{"compound": "sulfur atom replacing aluminum at the Σ3 [1-10](111) symmetric tilt grain boundary in RhAl of CsCl type", "system": "one solute per 0.61 nm² of boundary area", "method": "DFT (r2SCAN)", "remark": "not checked against measurements", "impurity segregation energy at the most favourable site with respect to a substitutional lattice site in bulk RhAl (negative = exothermic) [eV]": -2.14}